Simulation summary

formula  space group  case  theory  result  experiment
Au$_{2}$(SeO$_{3}$)$_{2}$(SeO$_{4}$)  Cmc2$_{1}$  Mo atom occupying a Se lattice site  r²SCAN+rVV10, against HSE06's band edges  donor ionization energy ΔE$_{D}$ from the conduction band edge 2.34 eV; energy separation between the deepest defect level and the nearest band edge 0.32 eV; peak emission energy E$_{em}$ of the defect 1.34 eV; classical capture barrier height in the configuration coordinate diagram 0.42 eV  -
h-Fe$_{3}$O$_{4}$  Cmcm  -  r²SCAN+U  largest local moment 3.89 Bohr magnetons; magnetisation μ$_{0M}$ 0.00 T; FM stabilisation energy against the most favourable competing order -106 meV per magnetic atom  Fe3O4 (Fd-3m): ordered moment = 3.82 μB (for Fe, A site, polarized neutron diffraction), saturation magnetisation = 0.603 T (bulk value)
Cr23C6-type Fe$_{23}$B$_{6}$  -  -  r2SCAN  bulk modulus B$_{0}$ 190 GPa  -
NaAlTi$_{3}$O$_{8}$  Cm  -  r2SCAN  bulk modulus B$_{0}$ 194 GPa  -
As2O5  C2/c  no spin  r2SCAN  calculated minimum direct band gap 3.06 eV  -
LaSm$_{3}$(30$\bar{3}$1)  P6$_{3}$/mmc  -  r2SCAN  E$_{vac}$ − E$_{F}$ 2.98 eV  -
Ra$_{2}$Ac$_{2}$O$_{5}$  Cmce  -  HSE06  average volume per atom 19.2 Å^3/atom  -
TiSb2  I4/mcm  (101) surface  r2SCAN  E$_{vac}$ − E$_{F}$ 4.31 eV  -
HfTiCN  R3m  (10-14) surface  BEEF-vdW, on RPBE's structures  E$_{ads}$(H) from BEEF-vdW 0.10 eV; OH adsorption energy (BEEF-vdW) -1.12 eV; ΔE_H* − ΔE_OH* (BEEF-vdW) 1.22 eV  -
Zr$_{3}$Mn$_{8}$Zn  P3m1  -  r2SCAN  magnetic moment per atom 0.00 μ_B/atom  -
Sr$_{2}$HoBiO$_{6}$  P2$_{1}$/c  -  r2SCAN  theoretical density 7.27 g/cm3; E$_{hull}$ (compound itself excluded from the hull) -50 meV per atom  -
Ru$_{3}$PdAl$_{4}$(001)  Pmmm  -  the study of adsorption in HSE06+D4 (starting from r²SCAN's structures)  E$_{ads}$(H) from HSE06+D4 -1.01 eV; adsorption energy E$_{ads}$ of CO calculated using HSE06 with the D4 dispersion correction -2.61 eV; HSE06+D4 adsorption energy difference ΔE_H* − ΔE_CO* 1.60 eV  -
Be2TeSe  I-42d  -  the study of doping limits (r²SCAN+rVV10, against HSE06's band edges)  n-type dopability limit below the conduction-band minimum (CBM) 0.51 eV; p-type doping limit relative to the valence band maximum -0.69 eV; higher of the two doping limits, each measured into the gap from its band edge 0.51 eV  -
W$_{2}$Si  I4/mcm  -  r2SCAN  modulus of elasticity in shear 145 GPa; elastic modulus 375 GPa  -
Ta4ZnB  P4/mcc  -  PBEsol  formation energy from the elements -0.33 eV atom⁻¹  -
Ac4GeTe3  Cmmm  -  PBEsol  average volume per atom 35.6 Å^3/atom  -
TbNiGe  Pnma  -  r2SCAN  formation energy from the elements -0.84 eV atom⁻¹  -
Ti$_{3}$AsN  Cmcm  -  PBEsol  calculated E$_{g}$ 0.00 eV  -
Cu8Cd4Sn3RuTe8Se8  Imm2  -  HSE06  calculated E$_{g}$ 0.70 eV  -
pyrochlore Ho$_{2}$Sn$_{2}$O$_{7}$  -  ion: H, by: interstitial, directions: 1  a search for hops corrected in HSE06 (with a learned potential, which alone relaxed some or all structures)  lowest barrier to long-range interstitial H migration with the HSE06 hybrid functional 0.568 eV  -
LiZnAs  P4/nmm  -  HSE06  calculated E$_{g}$ 1.44 eV  LiZnAs (F-43m): band gap = 1.5 eV (direct)
Sr3Bi2O  Cmcm  -  r²SCAN+rVV10  elongation of the equilibrium crystal habit 1.02; flatness of the Wulff polyhedron 1.19; surface area fraction of the dominant form on the equilibrium crystal shape 21 %; Wulff-shape surface energy Σγ_hkl A$_{hkl}$/ΣA_hkl 0.665 J m⁻²; 5 nm particle formation energy -1.505 eV atom⁻¹; Wulff shape sphericity Ψ 0.95  -
Ti$_{3}$N$_{2}$(01$\bar{1}$2)  R$\bar{3}$c  -  r²SCAN+rVV10  specific surface energy 2.55 J m⁻²  -
ζ-Cu$_{10}$Sn$_{3}$(10$\bar{1}$2)  P6$_{3}$/m  -  r2SCAN  specific surface energy 1.14 J m⁻²  -
Lu$_{2}$MgSe$_{4}$  Fd$\bar{3}$m  -  the study of doping limits (r²SCAN+rVV10, against HSE06's band edges)  n-type dopability limit below the conduction-band minimum (CBM) -0.57 eV; p-type doping limit relative to the valence band maximum 0.06 eV  -
La$_{3}$Ir$_{2}$  R$\bar{3}$  -  PBEsol  theoretical density 10.41 g/cm3; E$_{hull}$ (compound itself excluded from the hull) 0 meV per atom; total DOS at the Fermi energy 0.79 per eV per atom  -
La$_{2}$Hg$_{3}$O$_{6}$  R$\bar{3}$c  neutral O vacancy, O-rich  r2SCAN  energy of formation 2.36 eV  -
SiTeS  P2$_{1}$/c  -  r²SCAN+rVV10, without spin-orbit coupling, averaged at 300 K, over all directions  average hole effective mass 1.96 m_e  -
MgPd5Bi  P4/mmm  -  r2SCAN  magnetic moment per atom 0.00 μ_B/atom  -
BaSnS3  P212121  -  HSE06  magnetic moment per atom 0.00 μ_B/atom  -
Zr2BN  I41/amd  (100) surface  r2SCAN  E$_{vac}$ − E$_{F}$ 3.88 eV  -
SmTiO3  Pnma  -  HSE06  formation energy from the elements -3.39 eV atom⁻¹  -